Computed values

r2SCAN predicts that Li2LaGdF8 [I-4] has a site moments (Gd) of 6.87 μB.

r2SCAN+U predicts that monoclinic MnCa<sub>2</sub>GeO<sub>6</sub> [P2<sub>1</sub>/c, no. 14] has a site moments (Mn) of 2.61 μB.

r2SCAN gives hexagonal Mn<sub>3</sub>VZr<sub>2</sub> [P6<sub>3</sub>/mmc, no. 194] a site moments (Zr) of -0.73 μB, a site moments (V) of -2.00 μB and a site moments (Mn) of 2.99 μB.

r2SCAN gives CaEuU2O8 [R-3m] a site moments (Eu) of 6.26 μB and a site moments (U) of 0.30 μB.

r2SCAN gives K2CuH2F8 [P21/c] a site moments (Cu) of 0.56 μB.

r2SCAN+rVV10 predicts that trigonal Tc<sub>2</sub>ScHgO<sub>8</sub> [P-3m1, no. 164] has a site moments (Sc) of 0.05 μB and a site moments (Tc) of 0.15 μB.

r2SCAN gives orthorhombic Pt<sub>2</sub>Ni<sub>3</sub>Fe<sub>3</sub> [Pmmm, no. 47] a site moments (Pt) of 0.38 μB.

r2SCAN+rVV10 gives monoclinic TiU<sub>2</sub>Rb<sub>3</sub>Te<sub>6</sub> [C2/m, no. 12] a site moments (U) of 2.61 μB and a site moments (Ti) of 1.40 μB.

r2SCAN predicts that Ti2Cu2Al [P42/mnm] has a site moments (Cu) of 0.05 μB.

r2SCAN predicts that tetragonal Zn<sub>4</sub>CoHf<sub>5</sub> [P4/mmm, no. 123] has a site moments (Co) of 1.59 μB.

r2SCAN gives monoclinic Ir<sub>6</sub>CoB<sub>3</sub> [P2<sub>1</sub>/m, no. 11] a site moments (Co) of 2.10 μB.

r2SCAN gives orthorhombic TaEu<sub>2</sub>N<sub>3</sub> [Cmc2<sub>1</sub>, no. 36] a site moments (Eu) of 6.61 μB and a site moments (Ta) of 0.03 μB.

r2SCAN+U predicts that cubic Pd<sub>2</sub>Co<sub>2</sub>O<sub>7</sub> [Fd-3m, no. 227] has a site moments (Co) of 2.36 μB and a site moments (Pd) of -0.04 μB.

r2SCAN+U predicts that tetragonal Ni<sub>2</sub>MgO<sub>4</sub> [I4<sub>1</sub>/a, no. 88] has a site moments (Ni) of 0.97 μB.

r2SCAN predicts that cubic GaRhCrTi [F-43m, no. 216] has a site moments (Ti) of -0.09 μB, a site moments (Cr) of 3.36 μB, a site moments (Rh) of 0.35 μB and a site moments (Ga) of -0.05 μB.

r2SCAN predicts that monoclinic NiMn<sub>3</sub>As<sub>4</sub> [P2/m, no. 10] has a site moments (Ni) of -0.35 μB.

r2SCAN+U+rVV10 predicts that W2NCl8 [P-1] has a site moments (W) of 0.26 μB and a site moments (N) of -0.23 μB.

r2SCAN predicts that monoclinic Cu<sub>3</sub>O<sub>2</sub>H<sub>2</sub>F<sub>4</sub> [P2<sub>1</sub>/c, no. 14] has a site moments (O) of 0.03 μB.

r2SCAN predicts that GdCuW2O8 [P-1] has a site moments (Gd) of 6.86 μB.

r2SCAN+rVV10 gives trigonal NpInPbCl<sub>6</sub> [P-31c, no. 163] a site moments (Np) of 3.69 μB.

r2SCAN gives monoclinic UTl<sub>2</sub>Na<sub>3</sub>S<sub>6</sub> [C2/m, no. 12] a site moments (Tl) of 0.06 μB and a site moments (U) of 0.63 μB.

r2SCAN gives orthorhombic CuPt<sub>2</sub>Ni<sub>2</sub> [Immm, no. 71] a site moments (Ni) of 0.89 μB, a site moments (Pt) of 0.26 μB and a site moments (Cu) of 0.03 μB.

r2SCAN gives Fe3Co4Rh [P4/mmm] a site moments (Co) of 2.01 μB and a site moments (Rh) of 0.95 μB.

r2SCAN gives tetragonal GaCuZr<sub>4</sub> [P4/mcc, no. 124] a site moments (Zr) of 0.09 μB and a site moments (Cu) of 0.05 μB.